CH$_{3}$NH* → CH$_{3}$N* + H* on Al/Ru-terminated RuAl(110) by optB88-vdW//rev-vdW-DF2 (remark: not checked against measurements) => reaction energy (each species adsorbed separately) -0.75 eV
borosilicate glass with four B to 15 Si (modelled as Si30B8O72), reaction Si-O + HCl → Si-Cl + H-O of one molecule with one Si-O bond, at one 1.61 Å bond picked as typical, with the attacked Si bonded to 4 O, and the leaving O to 2 Si at an angle of 144° to the bond by transition-state theory on r²SCAN+rVV10 (remark: not checked against measurements; the glass is a bond-switching model; rough, as the saddle's unstable mode wasn't resolved; no tunnelling or back reaction) => log10 of the prefactor in s⁻¹ (including the zero-point term, 900 °C) 11.2